DFT results

α-cristobalite SiO2(101) with a single-silanol density of 4.9 nm⁻², reaction O-SiH3* + Me2NNH2 → O-SiH2(NHNMe2)* + H2 (co-reactant's ligand exchange; following O-H* + SiH3(NiPr2) → O-SiH3* + HNiPr2; the grafted Si is bonded to one O of the surface), lateral cell size 1.63 nm² by HSE06-D3(BJ)//r²SCAN+rVV10 with a ωB97M-V cluster correction (remark: r2SCAN+rVV10 missed its lab check on barriers) -> activation barrier (from the adsorbed state) 1.66 eV, transition-state energy (relative to the separated reactants) 0.73 eV, reverse barrier (from the adsorbed products) 1.66 eV
m-hafnium(IV) oxide, Rh_i, charge 0, spin 1/2, about C1 symmetry, nucleus: O with 3 Hf at 2.10 to 2.14 Å and 1 Rh at 2.22 Å, 2.22 Å from the atom with the most spin by HSE06 (remark: this charge is never the stable one) -> principal ¹⁷O hyperfine value (smallest in size) -41.0 MHz, principal ¹⁷O hyperfine value (middle in size) -41.4 MHz, principal ¹⁷O hyperfine value (largest in size) -69.4 MHz, core-polarization part of the isotropic ¹⁷O hyperfine coupling 6.88 MHz